When Ta2Co2GaSb (space group P-4m2) is calculated with r2SCAN+rVV10, the E_f is -0.33 eV atom⁻¹.

When BiSb3Te6 (space group #160) is calculated with r2SCAN+rVV10, the average volume per atom is 33.4 Å^3/atom.

When actinium oxide (space group #60) is calculated with r²SCAN, the B_0 is 109 GPa.

We ran r²SCAN on magnesium tantalate (space group #150) and found that its G is 77 GPa and its modulus of elasticity in tension is 198 GPa.

When Hf3Bi2N2 (space group #194) is calculated with r²SCAN, the net magnetization is 0.00 μB/atom.

We ran r²SCAN on Ba2NiO3 (space group #71) and found that its B_0 is 100 GPa.

When Hf3BOTe (space group Pmma) is calculated with r²SCAN, the E_f is -1.29 eV atom⁻¹.

When Ta3Co2Sb2 (space group #139) is calculated with r²SCAN, the largest atomic magnetic moment is 1.56 μB, the volume magnetization μ_0M is 0.00 T, the magnitude of the spin polarisation P at the Fermi energy is 0.00 % and the energy change from FM to the most stable non-FM ordering is -22 meV per magnetic atom.

We ran HSE06 on RbB5C (space group #83) and found that its computed bandgap is 1.78 eV.

When KAgAl3 (space group #107) is calculated with r²SCAN, the G is 26 GPa and the modulus of elasticity in tension is 66.1 GPa.

We ran r²SCAN on Na2Ag5CuO8 (space group #115) and found that its crystal density is 6.62 g/cm³, its energy relative to competing phases is 15 meV atom⁻¹, its cohesive energy per atom is 3.27 eV atom⁻¹ and its total DOS at the Fermi energy is 0.35 per eV per atom.

When Li7TaO6 (space group #146) is calculated with r²SCAN, the crystal density is 4.21 g/cm³, the energy relative to competing phases is 36 meV atom⁻¹ and the cohesive energy per atom is 4.94 eV atom⁻¹.

We ran r2SCAN, harmonic on Ti33Ge2Si13 (space group I422) and found that its minimum optical phonon frequency at q = 0 (r2SCAN, imaginary given as negative) is 68 cm^-1, its ω_max(Γ) (r2SCAN, no LO-TO splitting) is 452 cm^-1, its lowest wavenumber of the cell-doubling phonons calculated with r2SCAN (negative if imaginary) is 51 cm^-1, its r2SCAN imaginary soft-mode frequency (most negative value, 0 if none) is 0 cm^-1, its max. phonon freq. (r2SCAN) is 452 cm^-1 and its mean vibrational frequency from the r²SCAN functional is 253 cm^-1.

When SnV2Br6 (space group #10) is calculated with r²SCAN, the average volume per atom is 30.7 Å^3/atom.

When CrGe2 (space group #180) (no spin) is calculated with r²SCAN, the crystal density is 8.01 g/cm³ and the cohesive energy per atom is 3.49 eV atom⁻¹.

We ran r²SCAN on LiMoO2 (space group #2) and found that its net magnetization is 0.00 μB/atom.

We ran r²SCAN on a Li7AlNb2O10(1 0 -1) slab (space group #13) and found that its surface energy σ is 0.92 J m⁻².

When Sc3RhO6 (space group R-3) is calculated with HSE06, the computed minimum vertical gap between the valence and conduction bands is 3.85 eV and the computed SOC-corrected band gap is 3.84 eV.

We ran HSE06 on Pb3HfO8 (space group #3) and found that its computed bandgap is 1.78 eV.

We ran r²SCAN on KY3In2Se6 (space group #12) and found that its average volume per atom is 28.8 Å^3/atom.

We ran r²SCAN on Hf2Zr2NbC4N (space group #166) and found that its E_f is -1.18 eV atom⁻¹.

We ran r²SCAN on a Co5Pt4(4 1 1) slab (space group #139) and found that its electron work function is 4.90 eV.

When a V48Ga15BC16(0 0 1) slab (space group #25) is calculated with r²SCAN, the surface energy σ is 2.57 J m⁻².

When a Mo2Tc2C3(10-10) slab (space group #194) is calculated with PBEsol, the surface energy σ is 3.43 J m⁻².

When Ti11IrO24 (space group C2) is calculated with r2SCAN+U, the G is 63 GPa and the modulus of elasticity in tension is 170 GPa.

We ran HSE06 on Be3Ga4Si3B2N12 (space group #7) and found that its net magnetization is 0.00 μB/atom.

When Li3YPt2In2 (space group #160) is calculated with r²SCAN, the G is 25 GPa and the modulus of elasticity in tension is 68 GPa.

We ran r2SCAN+rVV10 on W3Mo2O15 (space group Cc) and found that its net magnetization is 0.00 μB/atom.

When a LaGa6(1 1 4) slab (space group #139) is calculated with r²SCAN, the electron work function is 3.98 eV.

When Ba2AuBi (space group Fm-3m) is calculated with QSGW, the computed bandgap is 1.05 eV.

When Mg3NiO4 (space group #221) is calculated with r2SCAN+U+rVV10, the G is 131 GPa and the modulus of elasticity in tension is 316 GPa.

When a NiAs-type rhodium monotelluride(20-21) slab is calculated with r2SCAN+rVV10, the electron work function is 4.80 eV.